Relaxed structures from a DFT study of these cases:
- a Si dangling bond (backed by three N) with Al in place of the Si near the interface of Si3N4 on the polar faces of GaN
- a Si dangling bond (backed by three N) near the interface of Si3N4 on the polar faces of GaN

They can include metastable forms and reference structures, such as a clean host or a free molecule. Learned potentials proposed many of the starting structures, and made any amorphous part.

A periodic cell (AlGa75H20N146Si49, charge -1, net moment 1 μB), relaxed in r2SCAN:
291
Lattice="11.4786 0 0 -0.4415 11.4701 0 -0.2932 -0.2245 23.9293" pbc="T T T"
N 10.142 1.238 0.429
N 0.05 6.644 0.539
N 6.899 2.207 0.644
N 9.21 4.432 0.668
N 1.664 0.429 0.843
N 0.767 3.57 0.845
N 6.143 4.944 0.845
N 2.17 8.869 0.833
N 10.525 9.645 0.779
N 4.296 11.096 0.775
N 3.804 2.69 0.87
N 3.053 5.778 0.876
N 8.294 7.378 0.923
N 5.267 8.083 0.856
N 7.391 10.481 0.988
Ga 8.741 2.55 1.238
Ga 6.501 0.386 1.35
Ga 4.785 6.233 1.338
Ga 10.131 7.844 1.341
Ga 9.226 10.991 1.317
Ga 0.39 1.686 1.363
Ga 10.963 4.893 1.422
Ga 1.795 7.04 1.376
Ga 0.828 10.18 1.39
Ga 3.345 0.886 1.476
Ga 2.568 4.093 1.474
Ga 7.834 5.577 1.462
Ga 6.987 8.656 1.532
Ga 3.926 9.335 1.493
Ga 5.559 3.243 1.627
N 8.765 2.521 3.243
N 6.526 0.264 3.323
N 0.344 1.755 3.339
N 10.965 4.845 3.342
N 10.104 7.861 3.305
N 9.213 10.954 3.29
N 3.456 0.957 3.421
N 2.564 4.013 3.421
N 7.88 5.574 3.394
N 4.815 6.334 3.36
N 1.692 7.104 3.357
N 6.994 8.645 3.439
N 3.91 9.382 3.407
N 0.807 10.131 3.363
N 5.627 3.267 3.501
Ga 1.663 0.455 3.999
Ga 10.076 1.255 3.984
Ga 7.015 2.009 4.011
Ga 0.793 3.524 4.007
Ga 9.205 4.289 3.983
Ga 6.104 5.079 4.041
Ga 3.033 5.824 3.978
Ga -0.055 6.617 4.018
Ga 8.348 7.364 4.011
Ga 5.227 8.092 4.044
Ga 2.121 8.877 4.024
Ga 10.521 9.657 3.976
Ga 7.438 10.463 3.975
Ga 4.35 11.179 4.038
Ga 3.852 2.734 4.088
N 9.21 4.285 5.937
N 10.523 9.661 5.937
N 7.441 10.435 5.937
N 1.681 0.467 5.969
N 10.086 1.24 5.95
N 7.006 1.997 5.96
N 3.886 2.751 6.02
N 0.804 3.522 5.963
N 6.112 5.052 5.98
N 3.021 5.817 5.95
N -0.069 6.595 5.965
N 8.338 7.363 5.955
N 5.224 8.109 5.984
N 2.128 8.89 5.972
N 4.346 11.175 5.987
Ga 6.555 0.217 6.613
Ga 3.439 0.966 6.636
Ga 0.373 1.742 6.63
Ga 8.765 2.507 6.6
Ga 5.667 3.261 6.605
Ga 2.565 4.043 6.618
Ga 10.975 4.802 6.596
Ga 7.884 5.571 6.568
Ga 4.778 6.318 6.607
Ga 1.71 7.098 6.594
Ga 10.098 7.891 6.602
Ga 6.999 8.643 6.569
Ga 3.895 9.385 6.607
Ga 0.802 10.161 6.627
Ga 9.206 10.925 6.601
N 7.879 5.578 8.508
N 1.715 7.099 8.539
N 6.995 8.64 8.518
N 6.544 0.203 8.572
N 3.443 0.973 8.591
N 0.386 1.737 8.606
N 8.757 2.508 8.551
N 5.664 3.249 8.556
N 2.572 4.031 8.575
N 10.99 4.801 8.55
N 4.785 6.303 8.555
N 10.106 7.914 8.553
N 3.891 9.369 8.551
N 0.815 10.159 8.601
N 9.21 10.919 8.567
Ga 9.203 4.312 9.135
Ga -0.056 6.612 9.141
Ga 8.332 7.367 9.123
Ga 5.234 8.096 9.143
Ga 10.084 1.234 9.201
Ga 6.99 1.988 9.196
Ga 3.894 2.76 9.223
Ga 6.127 5.031 9.161
Ga 3.01 5.813 9.206
Ga 2.133 8.869 9.225
Ga 7.444 10.405 9.192
Ga 4.316 11.148 9.185
Ga 1.704 0.452 9.295
Ga 0.828 3.523 9.25
Ga 10.542 9.689 9.285
N 8.346 7.383 11.041
N 10.064 1.246 11.143
N 9.197 4.346 11.06
N 6.143 4.993 11.113
N -0.059 6.641 11.063
N 5.248 8.055 11.082
N 4.277 11.098 11.123
N 6.993 1.964 11.165
N 3.897 2.764 11.182
N 0.827 3.533 11.25
N 3.005 5.809 11.152
N 2.149 8.837 11.184
N 7.433 10.398 11.161
N 1.723 0.437 11.288
N 10.558 9.748 11.324
Ga 6.48 0.156 11.719
Ga 8.774 2.568 11.701
Ga 10.96 4.873 11.655
Ga 7.871 5.629 11.719
Ga 4.798 6.258 11.706
Ga 10.093 7.905 11.735
Ga 7.001 8.593 11.709
Ga 5.671 3.226 11.78
Ga 1.675 7.057 11.819
Ga 3.933 9.287 11.758
Ga 3.499 0.973 11.869
Ga 0.348 1.718 11.861
Ga 2.602 4.059 11.926
Ga 9.13 11.002 11.875
Ga 0.931 10.107 12.015
H 0.193 1.536 13.399
N 6.103 -0.03 13.548
H 3.839 1.144 13.463
N 8.944 2.948 13.555
N 10.793 5.196 13.59
N 8.082 5.773 13.639
N 5.012 6.1 13.603
N 10 7.815 13.635
N 6.987 8.278 13.599
N 1.404 7.119 13.745
N 2.953 4.27 13.801
N 4.063 8.673 13.752
N 9.021 -0.009 13.944
N 5.581 3.135 13.864
H -0.014 4.531 14.004
N 1.581 9.804 13.963
H 6.552 3.377 14.094
Si 9.15 4.568 14.085
H 4.265 9.611 14.133
Si 8.403 7.415 14.154
Si 5.499 7.604 14.199
Si -0.216 6.83 14.268
H 0.446 2.654 14.444
Si 4.56 4.643 14.353
Si 2.39 8.323 14.487
H 9.322 10.962 14.486
Si 5.569 1.309 14.556
Si 6.955 11.167 14.625
Si 8.824 1.707 14.712
N 0.553 3.388 15.151
Si 0.899 10.585 15.249
N 7.24 1.366 15.271
Si 2.178 3.893 15.266
N 1.519 0.794 15.493
N 10.673 10.629 15.67
N 3.37 2.722 15.842
N 9.206 4.319 15.752
N 4.647 0.434 15.902
N 10.093 1.824 15.907
N 5.698 7.635 15.911
N 8.471 7.846 15.863
N 6.592 10.162 15.934
N -0.385 6.772 16.017
N 4.712 4.822 16.083
Si 10.615 3.445 16.171
N 2.807 8.019 16.176
Si -0.104 0.791 16.271
Si 3.018 1.16 16.272
H 9.049 5.106 16.368
N 1.957 5.24 16.397
Si 7.041 8.575 16.447
Si 9.808 7.566 16.902
Si 4.38 7.907 16.91
N 1.293 10.016 16.892
Si 5.268 10.85 16.922
Si 4.544 3.328 16.971
H 6.43 2.045 17.068
Si 3.452 5.378 17.204
Si 0.505 5.734 17.153
Si -0.36 10.183 17.291
N 4.249 9.558 17.53
N 11.08 4.189 17.612
Si 2.514 9.151 17.598
N 5.697 2.349 17.714
N 2.58 1.333 17.915
H 6.811 6.046 17.853
N 10.313 8.897 17.933
N -0.141 0.302 17.992
N 9.403 6.417 18.096
N 4.074 6.676 18.109
N 6.826 0.106 18.182
N 3.502 3.983 18.191
N 7.087 8.751 18.159
H 2.025 0.598 18.326
N 0.614 6.724 18.588
H 8.741 2.12 18.652
Si 7.93 5.969 18.804
Si 2.699 2.703 18.93
Si 7.361 10.351 18.88
Si 10.061 3.869 19.045
N 9.645 2.186 19.115
Si 5.857 1.267 19.158
N 8.354 4.397 19.311
N 2.114 8.829 19.327
Si 10.365 0.665 19.408
Si 10.579 6.488 19.378
N 8.979 10.654 19.477
Si 10.111 9.28 19.633
Si 6.518 8.104 19.728
Si 4.303 6.234 19.836
Si 1.624 7.245 19.934
N 4.964 -0.126 19.961
N 3.9 2.24 20.047
N 1.353 3.008 19.985
N 10.942 4.946 20.075
N 5.444 4.875 20.186
N 2.579 5.835 20.268
N 7.518 6.843 20.261
N 9.915 7.756 20.314
N 4.911 7.889 20.282
N 6.644 9.735 20.322
N 6.414 2.423 20.385
Si 7.152 3.976 20.45
N 2.147 0.295 20.501
Si 1.148 4.635 20.618
N -0.027 9.874 20.584
Si 1.72 10.035 20.579
Si 3.778 0.709 20.792
Si 4.898 3.356 20.794
Si 4.775 9.694 20.804
N 10.997 0.919 21.113
Si 1.136 1.573 21.054
H -0.383 10.691 21.098
N 0.726 7.354 21.548
Si 8.718 7.365 21.476
H 0.176 8.212 21.504
N 3.123 9.806 21.682
Si 7.26 10.081 21.919
H 7.562 0.906 22.021
N 8.372 0.282 22.096
N 7.533 4.102 22.137
N 0.803 4.818 22.327
N 8.226 8.748 22.319
N 4.51 3.485 22.435
N 9.586 6.027 22.355
N 5.52 10.111 22.405
N 4.034 0.864 22.478
Si 9.821 1.25 22.49
N 1.671 2.258 22.549
N 10.199 3.014 22.523
Si -0.127 6.235 22.653
Si 9.062 4.378 22.809
Si 4.021 10.766 22.953
Si 3.403 2.337 23.064
Si 0.412 3.337 23.053
Al 6.156 3.612 23.279
H 1.931 8.638 23.74
H 10.165 9.405 23.686
H 7.946 7.281 23.838
H 5.009 7.947 23.767
H 6.95 10.141 23.927

A periodic cell (AlGa75H20N146Si49), relaxed in HSE06:
291
Lattice="11.4786 0 0 -0.4415 11.4701 0 -0.2932 -0.2245 23.9293" pbc="T T T"
H 7.243 10.366 0.002
N 10.136 1.245 0.443
N 0.044 6.644 0.543
N 6.904 2.204 0.669
N 9.211 4.432 0.674
N 0.769 3.572 0.847
N 6.143 4.945 0.849
N 2.17 8.872 0.842
N 10.524 9.648 0.79
N 4.3 11.097 0.774
N 1.663 0.432 0.87
N 3.811 2.692 0.872
N 3.053 5.78 0.904
N 8.297 7.381 0.929
N 5.269 8.086 0.867
N 7.393 10.482 0.991
Ga 8.742 2.557 1.236
Ga 4.786 6.236 1.342
Ga 10.131 7.847 1.345
Ga 9.225 10.99 1.321
Ga 6.502 0.381 1.35
Ga 0.391 1.693 1.366
Ga 10.967 4.895 1.417
Ga 1.791 7.043 1.378
Ga 0.828 10.181 1.398
Ga 3.35 0.889 1.473
Ga 2.57 4.09 1.476
Ga 7.834 5.579 1.459
Ga 6.99 8.658 1.536
Ga 3.927 9.338 1.496
Ga 5.561 3.247 1.626
N 8.769 2.52 3.244
N 6.528 0.262 3.326
N 0.342 1.758 3.343
N 10.966 4.846 3.34
N 10.104 7.861 3.31
N 9.213 10.956 3.295
N 3.459 0.957 3.421
N 2.565 4.011 3.424
N 7.882 5.573 3.394
N 4.817 6.335 3.365
N 1.69 7.106 3.362
N 6.997 8.644 3.444
N 3.912 9.383 3.412
N 0.806 10.131 3.37
N 5.629 3.267 3.501
Ga 1.665 0.457 3.994
Ga 10.079 1.254 3.986
Ga 7.014 2.009 4.006
Ga 0.795 3.526 4.006
Ga 9.207 4.29 3.979
Ga 6.104 5.078 4.04
Ga 3.034 5.824 3.972
Ga -0.055 6.617 4.02
Ga 8.347 7.361 4.012
Ga 5.228 8.093 4.046
Ga 2.121 8.877 4.026
Ga 10.521 9.658 3.978
Ga 7.438 10.462 3.976
Ga 4.35 11.18 4.039
Ga 3.855 2.733 4.088
N 10.084 1.239 5.95
N 9.21 4.284 5.932
N 3.02 5.816 5.947
N 10.519 9.66 5.937
N 7.441 10.435 5.936
N 1.68 0.467 5.966
N 7.007 1.996 5.955
N 3.887 2.75 6.017
N 0.802 3.522 5.96
N 6.112 5.051 5.978
N -0.072 6.595 5.966
N 8.338 7.362 5.955
N 5.224 8.108 5.984
N 2.127 8.889 5.973
N 4.346 11.175 5.987
Ga 6.555 0.216 6.612
Ga 3.439 0.965 6.633
Ga 0.373 1.743 6.625
Ga 8.764 2.507 6.599
Ga 5.667 3.26 6.602
Ga 2.566 4.042 6.614
Ga 10.974 4.801 6.594
Ga 7.883 5.57 6.567
Ga 4.778 6.316 6.606
Ga 1.71 7.096 6.593
Ga 10.097 7.89 6.603
Ga 6.999 8.642 6.57
Ga 3.895 9.384 6.607
Ga 0.801 10.159 6.623
Ga 9.204 10.924 6.603
N 8.757 2.506 8.546
N 10.988 4.799 8.545
N 7.879 5.575 8.504
N 1.714 7.096 8.536
N 6.994 8.638 8.517
N 3.891 9.366 8.548
N 6.544 0.201 8.567
N 3.443 0.968 8.584
N 0.384 1.735 8.597
N 5.664 3.245 8.55
N 2.572 4.029 8.568
N 4.785 6.299 8.552
N 10.105 7.912 8.552
N 0.811 10.154 8.592
N 9.208 10.917 8.565
Ga 9.202 4.31 9.135
Ga -0.057 6.609 9.141
Ga 8.33 7.364 9.123
Ga 5.232 8.092 9.143
Ga 10.083 1.233 9.197
Ga 6.989 1.987 9.194
Ga 3.893 2.757 9.219
Ga 0.828 3.522 9.245
Ga 6.126 5.027 9.161
Ga 3.01 5.81 9.206
Ga 2.132 8.866 9.221
Ga 7.441 10.404 9.195
Ga 4.316 11.145 9.186
Ga 1.701 0.447 9.284
Ga 10.54 9.686 9.285
N 8.342 7.379 11.038
N 10.061 1.244 11.135
N 9.197 4.343 11.057
N 6.141 4.986 11.111
N 3.004 5.807 11.149
N -0.062 6.638 11.06
N 5.246 8.049 11.079
N 4.279 11.092 11.119
N 6.991 1.964 11.159
N 3.894 2.759 11.173
N 0.827 3.531 11.239
N 2.145 8.835 11.178
N 7.428 10.396 11.163
N 1.714 0.428 11.261
N 10.55 9.744 11.319
Ga 6.475 0.16 11.724
Ga 8.773 2.566 11.7
Ga 10.96 4.87 11.656
Ga 7.871 5.625 11.721
Ga 4.798 6.253 11.71
Ga 10.089 7.898 11.737
Ga 6.998 8.587 11.711
Ga 0.351 1.714 11.847
Ga 5.664 3.218 11.778
Ga 1.672 7.055 11.819
Ga 3.93 9.28 11.754
Ga 3.486 0.963 11.864
Ga 2.605 4.055 11.925
Ga 9.126 11.003 11.87
Ga 0.929 10.105 12.008
H 3.729 1.107 13.445
H 0.208 1.517 13.389
N 6.112 0.01 13.558
N 8.948 2.946 13.551
N 10.798 5.192 13.588
N 8.087 5.766 13.635
N 5.019 6.09 13.604
N 9.994 7.808 13.633
N 6.984 8.269 13.598
N 1.397 7.124 13.741
N 4.059 8.668 13.744
N 2.953 4.273 13.8
N 9.029 -0.007 13.939
N 5.58 3.123 13.874
H -0.014 4.529 14.009
N 1.57 9.805 13.956
H 6.55 3.378 14.091
Si 9.158 4.566 14.081
H 4.264 9.6 14.132
Si 8.4 7.406 14.156
Si 5.496 7.597 14.198
Si -0.221 6.827 14.268
Si 4.555 4.639 14.361
H 0.461 2.649 14.461
Si 2.384 8.327 14.484
H 9.328 10.97 14.488
Si 5.618 1.334 14.596
Si 6.965 11.175 14.629
Si 8.847 1.711 14.715
N 0.562 3.393 15.153
Si 0.903 10.588 15.25
N 7.27 1.369 15.293
Si 2.183 3.904 15.272
N 1.53 0.795 15.501
N 9.214 4.314 15.746
N 10.68 10.639 15.671
N 3.375 2.735 15.843
N 4.665 0.461 15.904
N 10.113 1.828 15.905
N 5.696 7.639 15.907
N 8.468 7.841 15.863
N 6.596 10.168 15.933
N -0.391 6.769 16.015
N 4.704 4.827 16.089
Si 10.624 3.451 16.17
N 2.808 8.025 16.171
Si -0.089 0.795 16.278
Si 3.028 1.172 16.273
H 9.049 5.096 16.365
N 1.953 5.245 16.403
Si 7.039 8.578 16.444
Si 9.807 7.563 16.902
Si 4.381 7.915 16.906
N 1.291 10.014 16.886
Si 5.275 10.859 16.924
Si 4.54 3.336 16.98
H 6.43 2.052 17.087
Si 3.446 5.386 17.208
Si 0.497 5.737 17.155
Si -0.36 10.184 17.289
N 4.246 9.566 17.516
N 11.078 4.198 17.613
Si 2.515 9.153 17.591
N 5.69 2.354 17.722
N 2.583 1.344 17.914
H 6.811 6.056 17.864
N 10.31 8.898 17.928
N -0.135 0.301 17.996
N 9.408 6.416 18.099
N 4.07 6.685 18.108
N 6.814 0.113 18.187
N 3.503 3.993 18.201
N 7.083 8.759 18.157
H 2.024 0.609 18.319
N 0.613 6.73 18.587
H 8.747 2.129 18.684
Si 7.936 5.975 18.811
Si 2.708 2.704 18.936
Si 7.356 10.358 18.877
Si 10.066 3.879 19.047
N 9.66 2.195 19.121
Si 5.839 1.277 19.165
N 8.361 4.405 19.321
N 2.119 8.832 19.323
Si 10.371 0.667 19.412
Si 10.582 6.495 19.381
N 8.979 10.661 19.474
Si 10.11 9.286 19.624
Si 6.519 8.108 19.723
Si 4.304 6.24 19.831
Si 1.624 7.249 19.927
N 4.969 -0.128 19.968
N 3.92 2.229 20.04
N 1.368 3.015 19.999
N 10.951 4.953 20.078
N 5.447 4.879 20.195
N 2.579 5.843 20.269
N 7.519 6.849 20.264
N 9.913 7.765 20.316
N 4.914 7.896 20.276
N 6.647 9.738 20.321
N 6.418 2.432 20.39
N 2.147 0.301 20.501
Si 7.149 3.99 20.452
Si 1.156 4.647 20.618
N -0.023 9.88 20.57
Si 1.723 10.039 20.569
Si 3.779 0.701 20.797
Si 4.905 3.354 20.794
Si 4.779 9.696 20.801
N 11.001 0.922 21.128
Si 1.142 1.58 21.059
H -0.378 10.692 21.087
N 0.717 7.353 21.539
Si 8.715 7.371 21.473
H 0.161 8.205 21.481
N 3.128 9.818 21.676
Si 7.265 10.079 21.916
H 7.584 0.907 21.956
N 8.38 0.281 22.105
N 7.535 4.104 22.142
N 0.805 4.822 22.331
N 8.222 8.745 22.329
N 4.513 3.482 22.436
N 9.584 6.029 22.358
N 5.524 10.109 22.405
N 4.032 0.864 22.484
Si 9.821 1.257 22.492
N 10.2 3.014 22.536
N 1.673 2.26 22.558
Si -0.133 6.233 22.644
Si 9.063 4.381 22.811
Si 4.027 10.768 22.946
Si 3.407 2.337 23.064
Si 0.415 3.341 23.053
Al 6.156 3.62 23.276
H 10.162 9.404 23.7
H 7.956 7.292 23.847
H 5.013 7.952 23.781
H 1.93 8.643 23.751

A periodic cell (AlGa75H20N146Si49, charge -1, net moment 1 μB), relaxed in HSE06:
291
Lattice="11.4786 0 0 -0.4415 11.4701 0 -0.2932 -0.2245 23.9293" pbc="T T T"
H 7.238 10.361 -0.002
N 10.143 1.236 0.425
N 0.047 6.645 0.532
N 6.898 2.208 0.652
N 9.209 4.433 0.665
N 0.767 3.57 0.841
N 6.141 4.942 0.846
N 2.168 8.87 0.841
N 10.523 9.645 0.788
N 4.298 11.094 0.769
N 1.664 0.429 0.863
N 3.805 2.691 0.868
N 3.052 5.778 0.897
N 8.294 7.38 0.925
N 5.266 8.083 0.865
N 7.39 10.479 0.987
Ga 8.74 2.55 1.236
Ga 4.785 6.233 1.344
Ga 10.13 7.844 1.346
Ga 9.223 10.991 1.32
Ga 6.502 0.384 1.352
Ga 0.388 1.687 1.363
Ga 10.963 4.893 1.417
Ga 1.79 7.041 1.378
Ga 0.826 10.18 1.4
Ga 3.349 0.887 1.475
Ga 2.566 4.09 1.476
Ga 7.833 5.577 1.459
Ga 6.987 8.656 1.538
Ga 3.925 9.336 1.497
Ga 5.559 3.244 1.627
N 8.763 2.522 3.245
N 6.525 0.262 3.326
N 0.341 1.755 3.341
N 10.964 4.845 3.339
N 10.103 7.859 3.309
N 9.211 10.954 3.294
N 3.457 0.956 3.422
N 2.562 4.01 3.423
N 7.88 5.574 3.393
N 4.815 6.333 3.366
N 1.689 7.104 3.36
N 6.994 8.644 3.444
N 3.909 9.382 3.411
N 0.805 10.13 3.371
N 5.625 3.266 3.502
Ga 1.662 0.456 3.997
Ga 10.074 1.255 3.984
Ga 7.014 2.008 4.011
Ga 0.79 3.523 4.008
Ga 9.204 4.288 3.983
Ga 6.104 5.076 4.043
Ga 3.031 5.822 3.975
Ga -0.057 6.614 4.019
Ga 8.346 7.362 4.013
Ga 5.226 8.092 4.048
Ga 2.12 8.875 4.027
Ga 10.518 9.657 3.98
Ga 7.437 10.463 3.979
Ga 4.349 11.178 4.041
Ga 3.852 2.732 4.09
N 9.209 4.284 5.939
N 10.52 9.658 5.941
N 7.439 10.433 5.942
N 1.68 0.465 5.969
N 10.084 1.238 5.952
N 7.004 1.995 5.962
N 3.885 2.749 6.021
N 0.802 3.521 5.965
N 6.111 5.05 5.983
N 3.02 5.815 5.951
N -0.071 6.593 5.968
N 8.336 7.361 5.959
N 5.223 8.107 5.988
N 2.127 8.887 5.976
N 4.345 11.173 5.99
Ga 6.554 0.215 6.615
Ga 3.438 0.964 6.636
Ga 0.371 1.741 6.628
Ga 8.763 2.506 6.599
Ga 5.665 3.26 6.605
Ga 2.564 4.041 6.617
Ga 10.973 4.8 6.597
Ga 7.883 5.569 6.571
Ga 4.777 6.316 6.608
Ga 1.709 7.095 6.594
Ga 10.096 7.888 6.604
Ga 6.998 8.641 6.572
Ga 3.894 9.383 6.609
Ga 0.801 10.159 6.626
Ga 9.204 10.924 6.604
N 7.877 5.575 8.511
N 1.713 7.096 8.54
N 6.993 8.637 8.522
N 6.543 0.2 8.575
N 3.442 0.969 8.591
N 0.385 1.735 8.605
N 8.755 2.506 8.552
N 5.662 3.246 8.558
N 2.571 4.029 8.575
N 10.988 4.799 8.552
N 4.783 6.3 8.557
N 10.104 7.911 8.556
N 3.89 9.365 8.553
N 0.812 10.155 8.6
N 9.208 10.917 8.571
Ga 9.202 4.31 9.135
Ga -0.058 6.609 9.142
Ga 8.33 7.364 9.125
Ga 5.232 8.092 9.145
Ga 10.083 1.233 9.198
Ga 6.989 1.986 9.195
Ga 3.892 2.757 9.222
Ga 0.827 3.521 9.247
Ga 6.125 5.027 9.163
Ga 3.009 5.81 9.207
Ga 2.131 8.866 9.222
Ga 7.441 10.403 9.195
Ga 4.315 11.145 9.188
Ga 1.701 0.448 9.29
Ga 10.54 9.685 9.284
N 8.343 7.379 11.044
N 10.062 1.244 11.141
N 9.197 4.343 11.062
N 6.141 4.987 11.116
N -0.061 6.638 11.065
N 5.247 8.049 11.085
N 4.279 11.092 11.126
N 6.991 1.963 11.165
N 3.895 2.76 11.18
N 0.828 3.532 11.246
N 3.004 5.807 11.154
N 2.147 8.834 11.183
N 7.43 10.395 11.167
N 1.719 0.431 11.276
N 10.554 9.744 11.325
Ga 6.478 0.158 11.723
Ga 8.772 2.565 11.7
Ga 10.96 4.87 11.654
Ga 7.871 5.624 11.72
Ga 4.798 6.253 11.709
Ga 10.09 7.9 11.736
Ga 6.999 8.588 11.712
Ga 5.666 3.22 11.778
Ga 1.672 7.055 11.819
Ga 3.93 9.28 11.755
Ga 3.492 0.966 11.867
Ga 0.35 1.715 11.851
Ga 2.604 4.056 11.924
Ga 9.13 11.001 11.868
Ga 0.929 10.105 12.008
H 0.201 1.529 13.395
H 3.777 1.124 13.456
N 6.11 0 13.558
N 8.945 2.946 13.555
N 10.796 5.192 13.59
N 8.085 5.766 13.639
N 5.018 6.089 13.606
N 9.994 7.806 13.636
N 6.984 8.268 13.602
N 1.397 7.123 13.745
N 2.952 4.273 13.802
N 4.06 8.664 13.75
N 9.023 -0.003 13.949
N 5.578 3.125 13.876
H -0.014 4.528 14.007
N 1.578 9.802 13.962
H 6.548 3.376 14.095
Si 9.156 4.565 14.082
H 4.264 9.598 14.134
Si 8.4 7.405 14.156
Si 5.497 7.596 14.199
Si -0.221 6.826 14.267
Si 4.555 4.637 14.359
H 0.459 2.65 14.457
Si 2.386 8.324 14.486
H 9.323 10.971 14.491
Si 5.599 1.328 14.582
Si 6.96 11.178 14.632
Si 8.838 1.711 14.716
N 0.562 3.389 15.156
N 7.258 1.372 15.29
Si 2.183 3.902 15.272
Si 0.906 10.586 15.25
N 1.529 0.793 15.498
N 9.213 4.314 15.748
N 10.682 10.636 15.668
N 3.373 2.732 15.842
N 4.659 0.454 15.904
N 10.109 1.827 15.905
N 5.697 7.637 15.909
N 8.468 7.841 15.864
N 6.593 10.167 15.934
N -0.391 6.768 16.016
N 4.703 4.826 16.088
Si 10.623 3.449 16.169
N 2.808 8.021 16.175
Si -0.09 0.793 16.271
Si 3.027 1.169 16.272
H 9.054 5.098 16.365
N 1.953 5.243 16.404
Si 7.039 8.578 16.442
Si 9.807 7.563 16.902
Si 4.382 7.912 16.907
N 1.293 10.015 16.889
Si 5.272 10.858 16.923
Si 4.54 3.334 16.975
H 6.426 2.045 17.077
Si 3.447 5.384 17.207
Si 0.496 5.735 17.154
Si -0.359 10.185 17.288
N 4.246 9.564 17.517
N 11.077 4.198 17.61
Si 2.515 9.15 17.591
N 5.69 2.352 17.715
N 2.58 1.343 17.911
H 6.814 6.056 17.859
N 10.311 8.898 17.926
N -0.135 0.302 17.989
N 9.409 6.416 18.098
N 4.072 6.682 18.108
N 6.812 0.113 18.185
N 3.506 3.99 18.198
N 7.083 8.758 18.155
H 2.021 0.609 18.317
N 0.613 6.729 18.584
H 8.741 2.131 18.676
Si 7.936 5.975 18.809
Si 2.711 2.703 18.933
Si 7.354 10.359 18.875
Si 10.065 3.879 19.043
N 9.657 2.195 19.108
Si 5.833 1.278 19.162
N 8.36 4.404 19.317
N 2.119 8.829 19.32
Si 10.371 0.67 19.405
Si 10.583 6.494 19.381
N 8.978 10.662 19.464
Si 10.109 9.287 19.622
Si 6.519 8.109 19.723
Si 4.305 6.238 19.831
Si 1.624 7.247 19.925
N 4.967 -0.131 19.962
N 3.929 2.223 20.03
N 1.374 3.016 19.993
N 10.953 4.951 20.073
N 5.446 4.877 20.191
N 2.581 5.841 20.264
N 7.519 6.848 20.26
N 9.911 7.766 20.311
N 4.914 7.894 20.274
N 6.647 9.738 20.318
N 6.42 2.431 20.383
N 2.148 0.3 20.494
Si 7.151 3.989 20.451
Si 1.156 4.645 20.617
N -0.023 9.88 20.565
Si 1.723 10.038 20.566
Si 3.78 0.697 20.795
Si 4.907 3.352 20.793
Si 4.778 9.697 20.799
N 11.003 0.923 21.109
Si 1.141 1.579 21.051
H -0.377 10.695 21.079
N 0.717 7.349 21.529
Si 8.716 7.37 21.472
H 0.162 8.202 21.475
N 3.126 9.818 21.67
Si 7.264 10.082 21.914
H 7.586 0.908 21.951
N 8.38 0.279 22.092
N 7.533 4.104 22.138
N 0.804 4.819 22.325
N 9.584 6.027 22.348
N 8.22 8.746 22.319
N 4.512 3.478 22.431
N 5.521 10.11 22.398
N 4.03 0.862 22.479
Si 9.828 1.248 22.492
N 1.672 2.259 22.549
N 10.2 3.012 22.524
Si -0.133 6.232 22.644
Si 9.062 4.378 22.808
Si 4.025 10.766 22.947
Si 0.412 3.338 23.05
Si 3.404 2.336 23.063
Al 6.159 3.608 23.28
H 1.928 8.643 23.75
H 10.166 9.406 23.698
H 7.951 7.288 23.843
H 5.01 7.948 23.779
